1. the reaction CHNH2* → NH2* + CH* on Al-terminated NiAl(100): harmonic transition-state theory on RPBE//rev-vdW-DF2 log10(k<sub>f</sub>/s⁻¹) at 200 °C 5.4, log10(k<sub>f</sub>/s⁻¹) at 300 °C 6.9, log10(k<sub>f</sub>/s⁻¹) at 400 °C 8.0, common logarithm of the rate constant of the back reaction in s⁻¹ per site, at 300 °C and unit coverages -6.8
2. H<sub>2</sub>O* decomposition to OH* and H* on the (110) face of molybdenum carrying 2.3 acetylacetonate groups per square nanometer, 1.75 nm² cell, acac: acetylacetonate: harmonic transition-state theory on r²SCAN+rVV10//rev-vdW-DF2 (remark: the same calculation in rev-vdW-DF2 missed its lab check on clean surfaces' barriers; the layer has a lower arrangement that the search missed; the barrier may be too high, as the path starts above the reactants' lowest state) log10(k<sub>f</sub>/s⁻¹) at 200 °C 8.4, log10(k<sub>f</sub>/s⁻¹) at 300 °C 9.3, log10(k<sub>f</sub>/s⁻¹) at 400 °C 9.9